First-principles data

With RPBE at r2SCAN's lattice, we obtain for the v_{In}-H_{i} complex in CuAu-I ordered In0.5Ga0.5As (alternating In and Ga (001) layers (actual alloy largely disordered), q = -2, point group Cs) a H–As bond length at the defect (64-site supercell, single k-point) of 1.528 Å.